Calculated properties

| Crystal | Symmetry | System | Method | Remark | top zone-centre optical mode [cm⁻¹] |
|---|---|---|---|---|---|
| Hf$_2$Ru | P-3m1, No. 164 | - | DFT-HSE06 | without LO-TO splitting | 185 |
| WMoN | P4/nmm, No. 129 | - | DFT-HSE06 | without LO-TO splitting | 622 |
| La$_2$GaAl | R3m, No. 160 | - | r²SCAN+D3(BJ) | without LO-TO splitting | 287 |
| NiPt$_2$Pd | P4/mmm, No. 123 | - | EAM (force field) | without LO-TO splitting | 237 |
| AgCuAl$_2$Se$_4$ | I-42m, No. 121 | - | DFT-PBEsol | without LO-TO splitting | 378 |
| TaZr$_4$Zn$_3$ | P4/mmm, No. 123 | - | DFT-PBEsol | without LO-TO splitting | 194 |
| Ca$_3$AlO | Pm-3m, No. 221 | - | DFT-r2SCAN | without LO-TO splitting | 288 |
| Ti$_3$RhZn$_2$ | P4mm, No. 99 | - | DFT-r2SCAN | without LO-TO splitting | 302 |
| MgSrCu$_2$ | P6$_3$/mmc, No. 194 | - | PET-OMAD-S (machine-learned potential) | without LO-TO splitting | 301 |
| Ru$_3$CdAl$_4$ | Pmmm, No. 47 | - | PET-MAD-S 1.6 (machine-learned potential) | without LO-TO splitting | 383 |
| Hf$_2$AlC | R-3m, No. 166 | using the Hf$_2$GaC cell parameters | DFT-HSE06 | without LO-TO splitting | 614 |
| CuAu-ordered copper indium telluride | P-4m2, No. 115 | - | DFT-PBEsol | without LO-TO splitting | 177 |
| HfNi$_4$Al$_3$ | P4/mmm, No. 123 | - | DFT-PBEsol | without LO-TO splitting | 343 |
| MoPt2-type WPt$_2$ | - | at p = 8 GPa | DFT-r2SCAN | without LO-TO splitting | 198 |
| Os4Al3Si | P4/mmm | on the lattice of Fe4Al3Si | DFT-HSE06 | doubtful: a control may not isolate what it is meant to, or may not be quite as described; without LO-TO splitting | 488 |
| Ba$_2$N$_2$F | C2/c, No. 15 | - | DFT-PBEsol | without LO-TO splitting | 1333 |
| HfTiZnIn | P4mm, No. 99 | (001) biaxial strain, ε = +1.2% | DFT-r2SCAN | without LO-TO splitting | 223 |
| gold(III) bromide | P-1, No. 2 | at p = 1.5 GPa | r²SCAN+D3(BJ) | without LO-TO splitting | 253 |
| IrCo7 | Fm-3m | - | DFT-PBEsol | without LO-TO splitting | 265 |
| NaK$_2$Br$_3$ | I4/mmm, No. 139 | - | DFT (LDA) | without LO-TO splitting | 163 |
| silver hexafluoroantimonate | R-3, No. 148 | - | DFT-r2SCAN | doubtful: it relaxed to a cell whose proportions differ from the given one's by over 8%; without LO-TO splitting | 631 |
| La$_3$SnO | Pm-3m, No. 221 | (001) biaxial strain, ε = -1.6% | DFT-HSE06 | without LO-TO splitting | 378 |
| NbTaSi$_2$C$_4$ | P3m1, No. 156 | -2.4% uniaxial strain parallel to [11-20] | PET-OMAD-S (machine-learned potential) | without LO-TO splitting | 731 |
| Pd$_2$AlGa | P4/mmm, No. 123 | - | DFT-HSE06 | without LO-TO splitting | 241 |